DFT results

gas-phase reaction MoF4 → MoF3 + F
functional: a collision-limit estimate on PBE0-D3(BJ)
remark: not checked against measurements
log10 of the upper-bound first-order rate constant (s⁻¹) in the high-pressure limit at 200 °C: -30.7
log10 of the upper-bound first-order rate constant (s⁻¹) in the high-pressure limit at 300 °C: -22.4
log10 of the upper-bound first-order rate constant (s⁻¹) in the high-pressure limit at 400 °C: -16.5

gas-phase reaction Ru(C2H5)Cp(CO)2 → RuHCp(CO)2 + C2H4
functional: CCSD(T)//PBE0-D3(BJ)
remark: not checked against measurements
Δ$_r$H(298 K): 61.7 kJ/mol

low-density non-crystalline InGaZnO$_4$ (mass density 5.24 g/cm³), In atom (bonded to 5 O; 3.80 Å from the defect) at an O vacancy (charge +2; the missing O was bonded to 2 In and 2 Zn; nearest metals In at 2.4 Å, Zn at 2.4 Å, Zn at 2.5 Å, In at 2.7 Å and Ga at 3.4 Å)
functional: DFT-r2SCAN
remark: such values missed their lab check, which had only other elements; a learned potential made the glass
¹¹⁵In C_Q: 114 MHz
electric field gradient asymmetry parameter: 0.75

formation of the F⁺ fragment ion from gaseous CF$_3$⁺ by neutral loss of CF$_2$
functional: ωB97M-V//ωB97X-D3(BJ)
remark: not checked against measurements
ΔE of dissociation at 0 K: 12.05 eV

chlorinated monoclinic HfO2(-111), with 2.3 terminal Cl and 6.9 bridging Cl per nm², one impact of a neutral 25 eV Ar atom, incident along the normal, aimed at a point 0.1 Å from the highest atom, which is Cl, on a line that passes 0.07 Å from Cl 2.1 Å above the top and 0.70 Å from Hf 0.2 Å below the top, slab at 0 K, at the moment of the greatest force on the projectile
functional: DFT-r2SCAN
remark: not checked against measurements; one trajectory, not a mean
potential energy relative to the slab at rest and the projectile at infinity: 12.81 eV

Si(111), with one H on each top Si atom, etch step (*Si)3SiH + HCl(g) → (*Si)3SiCl + H2(g) (HCl replacing H), 1.15 nm² cell
functional: rev-vdW-DF2//r2SCAN+rVV10
remark: not checked against measurements
adsorption energy of the unreacted molecule (negative = exothermic): -0.13 eV
reaction energy at infinite separation of both reactants and products: -0.88 eV
ΔE from separated reactants to adsorbed products, prior to desorption: -0.93 eV
E$_{des}$ of the gaseous product: 0.04 eV

gas-phase dissociation n-C6H14 → CH3CH2CH2CH2CH2 + CH3, parent molecule: hexane
functional: B2GP-PLYP-D3(BJ)//ωB97X-D3(BJ)
remark: not checked against measurements
bond dissociation energy (BDE) at 0 K: 3.69 eV

S_Se in free-standing monolayer penta-PdSe$_2$
functional: r2SCAN+rVV10+SOC
remark: such values missed their lab check
acceptor ionization energy (0/-): 2.21 eV
acceptor level (0/-) below E$_c$: -0.61 eV
ε(0/-1) vs. vacuum: -3.39 eV

an isolated pair of neutral Si and Pb atoms, lowest electronic state found, relative to the separate atoms
functional: scalar-relativistic LDA
remark: not checked against measurements; lacks spin-orbit coupling, which matters here
pair potential V(r) at r = 1.6 Å: 7.988 eV
pair potential V(r) at r = 1.8 Å: 1.309 eV
pair potential V(r) at r = 2 Å: -1.506 eV
pair potential V(r) at r = 2.2 Å: -2.867 eV

amorphous SiOₓ with x = 1.75 (modelled as Si40O70), one H2O molecule, at one cell's bottleneck, in a ring of 7 Si and 5 O atoms, centred 1.97 Å from the nearest atom of the undisturbed glass, closest contact H to O 2.16 Å
functional: transition-state theory on r2SCAN+rVV10
remark: not checked against measurements; the glass is a bond-switching model; uncertain by an order of magnitude or more; a real film may be far more permeable
log10 of that cell's dilute-gas permeability in mol/(m s Pa) at 200 °C: -21.8
log10 of that cell's dilute-gas permeability in mol/(m s Pa) at 400 °C: -19.9
log10 of that cell's dilute-gas permeability in mol/(m s Pa) at 900 °C: -17.8

bare (111) surface of Cu$_2$O, ordered monolayer of the alcohol C18H38O (R-OH → RO* + H*, R = octadecyl, H* on a surface anion), surface density 4.84 molecules per nm², 3 in each cell
functional: r2SCAN+rVV10 on rev-vdW-DF2 geometries
remark: this kind of calculation missed its lab check; such changes were mostly too negative; a non-stoichiometric surface may be more stable; not every molecule is bonded to the surface; protons moved, so the layer isn't quite the equation's product; includes a rearrangement of the surface
coating-induced work function change Δφ from the vacuum level shift under flat-band conditions: -2.08 eV

Hf(N(CH3)2) adsorbed on Si-terminated HfSi(210) (axes b < c < a)
functional: r2SCAN+rVV10//rev-vdW-DF2
remark: the same calculation in rev-vdW-DF2 missed its lab check
ΔE$_{form}$ (ref. Hf(s), CH$_4$(g), NH$_3$(g), H$_2$(g)): 1.63 eV

one Co atom on defect-free freestanding single-layer 1H-MoTe$_2$
functional: RPBE on r2SCAN+rVV10 geometries
remark: the same calculation in r2SCAN+rVV10 missed its lab check
depth of the deepest binding site below the free-atom energy (positive if bound): 2.92 eV
transition-state energy for penetration relative to the free atom: -0.84 eV

SiO$_2$(101) surface (α-cristobalite) bearing 4.9 OH/nm² as single silanols, reaction O-H* + SiMe3(NMe2) → O-SiMe3* + HNMe2 (first ligand exchange), cell cross-section 1.63 nm² parallel to the surface
functional: ωB97M-V//r2SCAN+rVV10
remark: r2SCAN+rVV10 missed its lab check on barriers
transition-state energy relative to the adsorbed state: 0.56 eV
ΔE‡ measured from the infinitely separated reactants: -0.41 eV
reverse barrier from the adsorbed products: 1.34 eV
ΔE‡_overall, largest rise from any state to a subsequent one, desorption step included: 0.76 eV

tricarbonyl(2,3-dimethylbutadiene)ruthenium adsorbed on Co(0001), with a full layer of H in fcc hollows, undissociated, 1.19 molecules/nm²
functional: r2SCAN+rVV10
remark: not checked against measurements
adsorption energy, defined as E(adsorbate/surface) − E(surface) − E(free adsorbate): -0.67 eV

amorphous In-Ga-Zn oxide (In:Ga:Zn = 2:1:3), O atom (bonded to 3 In and 1 Ga; to 2 In and 1 Ga without the defect; 2.68 Å from the defect) at an O vacancy holding two H (charge 0; as two H on metals; the missing O was bonded to 1 In, 1 Ga and 2 Zn; nearest metals Ga at 1.9 Å, Zn at 2.1 Å, Zn at 2.1 Å, In at 2.4 Å and Zn at 3.3 Å)
functional: DFT-r2SCAN
remark: such values missed their lab check; a learned potential made the glass; the sign means little, as η is near 1
C_Q(¹⁷O): 3.20 MHz
electric field gradient asymmetry parameter: 0.96

the gas-phase dissociative electron attachment e⁻ + SiHI2 → SiI2 + H⁻
functional: ωB97M-V//ωB97X-D3(BJ)
remark: not checked against measurements
0 K thermochemical threshold energy: 1.24 eV

cleavage of the Si–Ge bond by aqueous OH⁻ in the SiH(OH)$_2$-GeH$_3$ cluster model of SiGe, 3 additional explicit H₂O, etchant at 1 mol L⁻¹, associative reaction path
functional: PBE0-D3(BJ)/SMD//B3LYP-D4
remark: this method missed its lab check; in ωB97M-V/SMD it lies below a neighboring minimum, so is no barrier from that side
Gibbs free energy of TS2 (Si–Ge bond cleavage) relative to the separated reactants at 25 °C: 10.3 kJ/mol

gaseous c-C4H2F6, name: 1,1,2,2,3,3-hexafluorocyclobutane
functional: ωB97M-V//ωB97X-D3(BJ)
remark: probably too low, as the hole spreads too widely
IP_vert: 11.90 eV

organosilicate glass (SiCOH) with CH3/Si = 2/3 (Si$_{27}$C$_{18}$O$_{45}$H$_{54}$ model), one Xe atom, at the bottleneck in one periodic cell, closest contact 3.00 Å between Xe of the gas and H of the glass, opening centred 1.86 Å from the nearest atom of the undisturbed structure
functional: PBE0-D3(BJ) on r2SCAN+rVV10 geometries
remark: not checked against measurements; the glass is a bond-switching model; one of the path's saddles is unconfirmed, so the barrier may be too low; a lower path may be missing
E$_{TS}$ − E$_{gas}$ for permeation (TS: highest point of the easiest path through the glass, gas: free-gas reference state): 0.46 eV
energy barrier for diffusion along the easiest path through the glass (highest point minus lowest-energy site): 0.68 eV

the gas-phase ion-pair formation e⁻ + ZnMe(hmds) → Zn(hmds)⁺ + CH3⁻ + e⁻, hmds: bis(trimethylsilyl)amido
functional: PBE0-D3(BJ)//ωB97X-D3(BJ)
remark: not checked against measurements
0 K thermochemical threshold energy: 10.49 eV

GeAsSe (Pnna, no. 52), P$_{i}$
functional: r2SCAN+rVV10 with HSE06 band edges
remark: a lower state may be missing
acceptor ionization energy (0/-): 1.03 eV
acceptor level (0/-) below E$_c$: 1.24 eV

a-Ga$_2$O$_3$, O atom (bonded to 3 Ga; 2.78 Å from the defect) at an O vacancy holding one H (charge +1; as H on metal; the missing O was bonded to 3 Ga; nearest metals Ga at 1.8 Å, Ga at 2.0 Å, Ga at 2.3 Å, Ga at 3.1 Å and Ga at 3.2 Å)
functional: DFT-r2SCAN
remark: not checked against measurements; a learned potential made the glass; without the cell's charged background, about 0.2 eV higher per unit of positive charge; with the core hole its sign may differ
initial-state contribution to the O 1s binding energy shift from the average over O atoms in the defect-free film: 0.09 eV
ΔE$_B$(O 1s, initial state) with respect to the same site in the defect-free cell: -0.64 eV

Si vacancy near the interface of SiO2 on 4H-SiC(11-20), in 4H-SiC, 3.8 Å from interface 2, site coordinated by 4 C
functional: DFT-HSE06
remark: one site in one model
net magnetic moment (spin only) in charge state -2: 2 Bohr magnetons
shortest C–C internuclear distance across the vacancy with defect charge q = -2: 3.29 Å
max. Hirshfeld spin per atom (C, q = -2): 0.54 Bohr magnetons